Computed values

Compound & Space group & System & Method & Remark & Result \\
\hline
SrSiN2 & P21/c & neutral nitrogen vacancy (V_N) & DFT (r2SCAN) & - & vacancy-induced change in total magnetic moment 1 Bohr magnetons \\
MoSe2, doped with 10^17.5 cm⁻³ Sb, grown at 1025 °C with anion share 0.35 & - & - & r2SCAN & in holes, at the solubility limit & common logarithm of the doping limit per cubic centimetre 17.63 \\
Al2Rh3La & P6/mmm & - & DFT (r2SCAN) & - & total magnetic moment per atom 0.00 μ_B/atom \\
crystal of SnO grown at anion share 1 and a temperature of 680 °C, with lithium doping of 10^19.6 per cm³ & - & - & r2SCAN & an upper limit & log10 of the compensating charge concentration in cm⁻³ 12 \\
ZrHfBr4Cl4 & P2/c & - & hybrid DFT (HSE06) & - & theoretical E_g 3.80 eV \\
Mo3Ta5HfLa & P4/nmm & - & DFT (r2SCAN) & - & density ρ 12.99 g/cc; Fermi-level density of states 0.92 per eV per atom \\
three-coordinated O vacancy next to the La dopant in the polar phase of HfO2 (Δμ(O) = −2 eV) & - & - & r2SCAN (Freysoldt) & - & relaxation energy of the first added electron 0.984 eV; optical trap depth of the first electron 2.77 eV; binding energy 1.89 eV \\
IrBa & P63/mmc & - & DFT (PBE) & - & density ρ 8.91 g/cc; decomposition energy ΔE_d (compound minus competing phases) -174 meV per atom; crystal binding energy relative to isolated atoms 4.83 eV per atom; Fermi-level density of states 0.44 per eV per atom \\
ZnHg2BaS4 & I222 & - & r2SCAN+rVV10 & - & density ρ 6.11 g/cc; decomposition energy ΔE_d (compound minus competing phases) 19 meV per atom; crystal binding energy relative to isolated atoms 3.20 eV per atom \\
Cu2Ge5Se12 & I-4 & - & DFT (r2SCAN) & - & E_form -0.26 eV per atom \\
ThV2Al20 & Fd-3m & - & DFT (r2SCAN) & - & volume 16.4 Å³ per atom \\
kermesite (antimony oxysulfide) & - & - & r2SCAN+rVV10 & - & total magnetic moment per atom 0.00 μ_B/atom \\
CuInSe2 containing 10^19.9 Mg atoms/cm³, grown at 950 °C, anion richness 0.95 (0 = anion-poor, 1 = anion-rich) and copper share 1 & - & - & r2SCAN & - & log10 of the compensating charge concentration in cm⁻³ 19.53; supersaturation in energy terms -0.349 eV \\
Bi2SrO6 & P-31m & - & an optimally tuned hybrid (PBE-based) & - & tuned short-range exact-exchange admixture 20.0 %; spread Ω of the Wannier function used in the optimal tuning 3.11 Å² \\
Bi2Nb3CsSb3(0001) surface & P63/mmc & - & r2SCAN+rVV10 & - & surface energy σ 0.26 J/m² \\
SnAuNa & Pnma & - & DFT (r2SCAN) & - & density ρ 8.04 g/cc; decomposition energy ΔE_d (compound minus competing phases) -36 meV per atom; crystal binding energy relative to isolated atoms 2.97 eV per atom; Fermi-level density of states 0.23 per eV per atom \\
AlLi5Se4 & P21/m & - & DFT (r2SCAN) & - & E_form -1.36 eV per atom \\
NiSrF6 & R-3m & - & r2SCAN, with faces that a learned potential relaxed and DFT didn't & - & energy of formation of a 5 nm nanocrystal based on surface slabs optimised with an ML potential instead of DFT -2.700 eV per atom \\
Nb2O4BrCl & Pmn21 & - & DFT (r2SCAN) & - & density ρ 4.37 g/cc; decomposition energy ΔE_d (compound minus competing phases) 14 meV per atom; crystal binding energy relative to isolated atoms 5.77 eV per atom \\
GaIrLa & Pnma & - & DFT (r2SCAN) & - & density ρ 10.65 g/cc; decomposition energy ΔE_d (compound minus competing phases) -11 meV per atom; crystal binding energy relative to isolated atoms 5.48 eV per atom; Fermi-level density of states 0.61 per eV per atom \\
Pt2PdSi & I4/mcm & (211) surface & DFT (r2SCAN) & - & work function 5.17 eV \\
SnSe, doped with 10^19 cm⁻³ Na, grown at 400 °C with anion share 1 & - & - & HSE (33% exact exchange) defect energies in mass action & in holes, at the solubility limit & common logarithm of the doping limit per cubic centimetre 19.25 \\
Ni2SrAs2(103) surface & I4/mmm & nonmagnetic calculation & DFT (r2SCAN) & - & work function 3.76 eV \\
Cs6LaScAs4O16 & C2/m & - & PBE0 & - & theoretical E_g 6.47 eV \\